regular Si-Si bond + H, near the SiO2/Si0.5Ge0.5(001) interface (Si0.5Ge0.5 strained to Si), located in Si0.5Ge0.5, interface 1 at a distance of 1.6 Å | r²SCAN (remark: one site in one model; its depth differs with its charge; not checked against measurements) | binding energy Eb referenced to an isolated H atom, positive for a bound state, with the defect charge unchanged at 0 1.10 eV | binding energy relative to an isolated H atom with the Fermi level at midgap of Si0.5Ge0.5 (positive = bound) 1.21 eV | binding energy with respect to free atomic hydrogen for a Fermi level at the Si0.5Ge0.5 conduction-band edge (positive means favourable) 1.42 eV
gaseous GeF, name: fluorogermylidyne radical | binary-encounter-Bethe (BEB) theory on G0W0 levels//ωB97X-D3(BJ) (remark: this method missed its lab check) | peak electron-impact TICS 4.79 Å²
non-crystalline Ga-Zn oxide of metal composition Ga:Zn = 5:1, O atom (bonded to 2 Ga and 1 Zn; 2.79 Å from the defect) at interstitial H (charge +1; as a hydroxyl; nearest metals Ga at 2.5 Å, Ga at 2.5 Å, Ga at 2.8 Å, Zn at 3.1 Å and Zn at 3.3 Å) | r²SCAN (remark: such values missed their lab check; a learned potential made the glass) | ¹⁷O NMR quadrupolar coupling parameter C_Q 5.41 MHz | asymmetry parameter η of the electric field gradient tensor 0.49
a-InGaZnO (In:Ga:Zn = 1:3:6), Zn atom (bonded to 4 O and 1 H; to 4 O without the defect; 1.86 Å from the defect) at an O vacancy with one H 3.6 Å away (charge -1; as H on metal; the missing O was bonded to 4 Zn; the metals nearest to the vacant site are Zn at 1.6 Å, In at 1.6 Å, Zn at 1.9 Å, Zn at 3.3 Å and Zn at 3.5 Å) | LAK on r2SCAN geometries (remark: such values missed their lab check; a learned potential made the glass; metals trap two of the electrons, and in HSE06 such forms are almost never as stable as charge +1) | ⁶⁷Zn NQCC (C_Q) -17.5 MHz
Cu [#225], adsorbed Br* on the (111) facet, stepped (332) slab, no reconstruction, step type: B (close-packed, triangular microfacet), terrace width: 11.7 Å, coverage: 1 Br per 7.6 Å of step, site: fcc hollow at step, Cu coordination: 2 edge + 1 terrace | GGA-PBEsol (remark: converged only to about 0.04 eV) | work function change relative to the clean surface 0.11 eV
non-crystalline In-Ga oxide of metal composition In:Ga = 1:5, O atom (bonded to 1 In and 2 Ga; 3.88 Å from the defect) at an O vacancy (charge +2; the missing O was bonded to 1 In and 2 Ga; nearest metals Ga at 1.9 Å, In at 2.2 Å, Ga at 2.3 Å, Ga at 3.2 Å and Ga at 3.3 Å) | LAK on r2SCAN geometries (remark: such values missed their lab check; a learned potential made the glass) | ¹⁷O NMR quadrupolar coupling parameter C_Q 5.03 MHz
WO3 [P21/c], Sr on W's site | r2SCAN with HSE06 band edges (remark: such peaks were too low in GaN) | PL band maximum ħω_max for radiative capture of a CBM electron in charge state +4 1.22 eV
RuSi [#221], indium diffusion via vacancies, occupying the Ru lattice site, associated with a missing Ru atom | optB86b-vdW on r2SCAN geometries (remark: not checked against measurements; activation energies built on it missed their lab check) | migration barrier in all three dimensions 3.27 eV | peak energy of the highest impurity–vacancy exchange step, measured from the most strongly bound impurity–vacancy pair 3.27 eV
a-InGaZnO (In:Ga:Zn = 2:3:1), O atom (bonded to 2 In and 1 Ga; 2.33 Å from the defect) at interstitial H (charge +1; as a hydroxyl; nearest metals Ga at 2.5 Å, In at 2.6 Å, In at 2.8 Å, In at 2.8 Å and In at 3.1 Å) | r²SCAN (remark: such values missed their lab check; a learned potential made the glass) | ¹⁷O NMR quadrupolar coupling parameter C_Q 5.04 MHz | asymmetry parameter η of the electric field gradient tensor 0.11
uncovered TiN(100) substrate, one impact of a neutral 25 eV F atom, normal incidence, impact parameter 1.08 Å to a topmost N and 1.12 Å to Ti at 0.2 Å below the top, T = 0 K, at maximum force on the projectile | r²SCAN (remark: not checked against measurements; one trajectory, not a mean) | relative potential energy (reference: substrate at rest, projectile far from the surface) 11.07 eV
alpha-Si3N4 [P31c], Ti on Si's site, on the 6c site with 4 N neighbours at a mean 1.74 Å | r²SCAN | dNN(Ti–N) at q = -3 1.99 Å | Δr(Ti) from the lattice site, q = -3 0.35 Å
antipolar orthorhombic (Pbca) ZrO2 doped with 6.25 cat.% Lu, charge-compensated by oxygen vacancies on 1.56% of the O sites, epitaxially strained to the (111) plane of the polar phase at -2% biaxial strain, in its own lowest-energy orientation, single Zr30Lu2O63 SQS | DFT-LDA (remark: not checked against measurements) | energy referenced to the polar Pca21 film -11.0 meV per formula unit
a-HfAl2O5, reaction Hf-O + HBr → Hf-Br + H-O of one molecule with one Hf-O bond, one typical site: 2.07 Å bond, attacked Hf with 7 O neighbors, leaving O with 1 Al and 2 Hf neighbors, angles to the bond 109° and 114° | PBE0-D3(BJ) on r2SCAN+rVV10 geometries (remark: a learned potential made the glass) | calculated E_LUMO − E_HOMO at Γ for the starting cell without the molecule 6.57 eV
(2×1)-reconstructed Ge(100) surface with each dimer atom capped by a single H, etch step (*Ge)2GeCl2 → the surface without it + GeCl2(g) (GeCl2 leaving; once the site has reacted with 1 HCl), cell area 1.28 nm² | HSE06-D3(BJ)//r2SCAN+rVV10 (remark: r2SCAN+rVV10 missed its lab check on barriers; the saddle may be that of another motion) | activation barrier 2.16 eV | reverse barrier from the adsorbed products 0.10 eV | overall energy barrier (largest increase from any state to a subsequent one, including desorption) 2.89 eV
gaseous MoFCl5, name: pentachlorofluoromolybdenum | CCSD(T)//ωB97X-D3(BJ) (remark: not checked against measurements; a large triples correction) | electron affinity at the fixed neutral geometry 4.54 eV
hexagonal BN, complex of nitrogen on the boron site and a magnesium substitutional on boron, at the measured lattice, charge +1, atom: N with 2 B at 1.37 to 1.39 Å and 1 Mg at 1.88 Å, 1.6 Å from the defect | HSE06 ΔSCF on r2SCAN geometries (remark: such values missed their lab check) | ΔEB(N 1s) relative to the perfect crystal -1.84 eV
AsGa [#216], Te_As at the Ga core of the vacancy-type Frank partial, b = 1/3⟨111⟩, ξ = ⟨110⟩, SF plane (111), best core geometry from the search, supercell length 16.0 Å per defect along the line | HSE06 on r2SCAN geometries (remark: not checked against measurements) | most stable charge state at the dislocation core with the Fermi level at mid-gap 1 e | lowest-formation-energy charge state in the bulk crystal, EF at midgap 1 e
MoF6 adsorbed on Mo-precovered (17.7 nm⁻²) Si-terminated Mo3Si(110), supercell area of 1.35 nm² | rev-vdW-DF2 (remark: it may split as it lands) | shortest bond from adsorbate Mo to surface Mo 2.97 Å | d_min(F–Mo), adsorbate F to surface Mo 1.99 Å | d_max(Mo-F) within the adsorbate 2.28 Å
Zr-site co-substituted BaZrO3 perovskite (1 In + 1 Ta, 8-f.u. cell), stress-free P-1 structure, most stable ordering found, pseudocubic frame with a ≤ b ≤ c | DFT-LDA (remark: the same calculation in PBEsol on the r2SCAN+rVV10 structure missed its lab check; its symmetry isn't settled) | electronic dielectric constant along a 4.89 | high-frequency dielectric constant along b 4.88 | high-frequency dielectric constant along c 4.94
wurtzite GaN [P63mc], B on Ga's site next to Fe on Ga's site, charge 0, spin 5/2, about C1 symmetry, nucleus: Ga with 4 N at 1.94 to 1.95 Å, 3.22 Å from the atom with the most spin | HSE (remark: the sign means little, as η is near 1) | nuclear quadrupole coupling constant (NQCC) of gallium-69 -1.66 MHz | ηQ 0.98
Ag [#225], H interstitial at the 1/2⟨110⟩ edge dislocation, dislocation with b = 1/2⟨110⟩ lying along ⟨112⟩ in the (111) slip plane, defect–image distance 9.9 Å along the line | GGA-PBEsol | bulk value of the shortest H bond length 2.06 Å | net charge on the hydrogen atom from Löwdin population analysis, in the bulk -0.32 e
HfN [Fm-3m], free-standing 1.75 nm thick (110) film, 11 atomic layers, 300 K, current along [1-10] | RPBE on rescaled r2SCAN geometries (remark: not checked against measurements) | G_ball/W 19.3 G₀/nm | ballistic conductance per unit area 0.845 ×10¹⁵ S/m² | ballistic conductance per unit area normalised by its bulk value 0.747 | σ/σ_bulk in the constant relaxation time approximation with τ = τ_bulk 0.506 | ratio of majority-spin to total ballistic conductance 54 %
gaseous GaO(OH), name: hydroxooxogallium | binary-encounter-Bethe (BEB) theory on Hartree-Fock orbitals with an ωB97M-V threshold (remark: this method missed its lab check) | peak electron-impact TICS 6.39 Å²
(001)-oriented polar orthorhombic Hf0.5Zr0.5O2 (space group Pca2_1) between short-circuited zirconium-terminated ZrB2(0001) electrodes, 8 cation planes thick, ordered alloy, AlB2-type ZrB2 strained to fit the film, abrupt single-domain model, polarization counted from cubic fluorite, polarized from bottom to top, with one O moved from the film's outermost layer into the electrode at the top interface, one per 79 Å², neutral cell | RPBE on r2SCAN+rVV10 geometries (remark: the same calculation in r2SCAN+rVV10 missed its lab check; the moved atom left the layer that it was put in; the film became distorted at an interface) | ΔE for O transfer (film → electrode) 0.11 eV